First-principles data

Task: estimate the r2SCAN meta-GGA result for MgNZr₃ (Pmmm).
Answer: V_zz(Mg) 1.59 ×10²¹ V/m², asymmetry parameter of the electric field gradient at Mg 0.32, magnitude of C_Q(Mg) 7.63 MHz, max. NQR freq. (Mg) 2.24 MHz, V_zz(N) -1.89 ×10²¹ V/m² and asymmetry parameter of the electric field gradient at N 0.32

Q: What does r2SCAN+rVV10 give for Ba3Ag3InTe6 (Cmc21)?
A: The ratio of bulk modulus to shear modulus is 2.03, the longitudinal sound velocity is 3.03 km s⁻¹, the transverse sound velocity is 1.65 km s⁻¹, the average sound velocity is 1.84 km s⁻¹, the T_D is 171 K and the glass limit of κ_lat is 0.34 W/m-K.

Task: estimate the r2SCAN meta-GGA result for La₂Ni₃PtSb₄ (P4̄m2).
Answer: absorption cross section per unit volume of a small sphere in water from 400 to 700 nm 17 μm²/μm³ and absorption cross section per unit volume of a small sphere in water from 700 to 1350 nm 6.8 μm²/μm³

Q: What does r2SCAN+U give for BaCo₂O₈P₂ (R3̄)?
A: The V_zz(Ba) is 10.8 ×10²¹ V/m², the asymmetry parameter of the electric field gradient at Ba is 0.00, the magnitude of C_Q(Ba) is 61.5 MHz, the max. NQR freq. (Ba) is 30.7 MHz, the V_zz(Co) is 10.7 ×10²¹ V/m² and the asymmetry parameter of the electric field gradient at Co is 0.00.

Task: estimate the r2SCAN meta-GGA result for K2NiF4-type Rb2ZnF4 (I4/mmm).
Answer: DOS effective mass m_d* of the conduction band 0.49 m₀, conduction band effective density of states N_c at 300 K 8.6e+18 cm^-3, energy separation between the two lowest conduction bands 2.78 eV, hole mass 1.7 m₀, density-of-states mass m_d* for holes 3.6 m₀ and effective density of states for holes at T = 300 K 1.7e+20 cm^-3

Q: What does r2SCAN meta-GGA give for AsBaF₅ (Pbcm)?
A: The number of electrons in occupied 5p states per Ba atom is 6.0, the centroid of the occupied Ba 5p PDOS (E_VBM = 0) is -9.97 eV, the number of electrons in occupied 4s states per As atom is 1.6, the centroid of the occupied As 4s PDOS (E_VBM = 0) is -6.54 eV, the number of electrons in occupied 4p states per As atom is 1.3 and the centroid of the occupied As 4p PDOS (E_VBM = 0) is -4.30 eV.

Task: estimate the r2SCAN meta-GGA result for Ca₂GaO₆Ta (C2/m).
Answer: volume 12 A^3/atom

Q: What does r2SCAN meta-GGA give for Cu₃Mg₂Sc₃ (Immm)?
A: The shortest Mg–Cu bond length is 2.70 Å and the shortest Sc–Cu bond length is 2.73 Å.

Q: What does r2SCAN meta-GGA give for GaSeY₂ (R3̄m)?
A: The Im ε_inter at ħω = 0.5 eV is 11, the Im ε_inter at ħω = 0.75 eV is 18, the Im ε_inter at ħω = 1 eV is 22, the Im ε_inter at ħω = 1.25 eV is 21, the Im ε_inter at ħω = 1.5 eV is 18 and the Im ε_inter at ħω = 2 eV is 10.

Q: What does r2SCAN+rVV10 give for C₇H₇CuNO₆ (C2/c)?
A: The hole eff. mass (in-plane) is 9.3 m₀, the density-of-states mass m_d* for holes is 9.8 m₀, the effective density of states for holes at T = 300 K is 7.7e+20 cm^-3, the separation of the two highest valence bands in the VBM spin channel is 0.00 eV and the energy separation between the spin-up and spin-down valence-band maxima is 0.27 eV.

Q: What does r2SCAN meta-GGA give for Ba₃In₂Zn₄ (C2/m)?
A: The Im ε_inter at ħω = 3 eV is 8.6 and the Im ε_inter at ħω = 5 eV is 4.9.

Task: estimate the r2SCAN+rVV10 result for CuInTe2 (Pmn21).
Answer: V_zz(Cu) 3.18 ×10²¹ V/m², asymmetry parameter of the electric field gradient at Cu 0.62, magnitude of C_Q(Cu) 16.9 MHz, max. NQR freq. (Cu) 8.98 MHz, V_zz(In) -9.41 ×10²¹ V/m² and asymmetry parameter of the electric field gradient at In 0.06

Q: What does r2SCAN meta-GGA give for Fe₆ScSn₆ (P6/mmm)?
A: The reflectance at a wavelength of 450 nm is 49 %, the reflectance at a wavelength of 550 nm is 52 %, the reflectance at a wavelength of 633 nm is 53 % and the reflectance at a wavelength of 650 nm is 53 %.

Q: What does r2SCAN meta-GGA give for B₃Ca₅N₆ (Im3̄m) (remark: metallic, and in good metals electrons carry most of the heat)?
A: The ratio of bulk modulus to shear modulus is 2.13, the longitudinal sound velocity is 7.64 km s⁻¹, the transverse sound velocity is 4.10 km s⁻¹, the average sound velocity is 4.58 km s⁻¹, the T_D is 564 K and the glass limit of κ_lat is 1.5 W/m-K.

Q: What does r2SCAN+rVV10 give for KLaI4 (P2/m)?
A: The magnitude of C_Q(La) is 44.0 MHz and the max. NQR freq. (La) is 9.17 MHz.

Task: estimate the r2SCAN meta-GGA result for CaSn3 (P4mm).
Answer: Im ε_inter at ħω = 3 eV 8.1 and Im ε_inter at ħω = 5 eV 6.0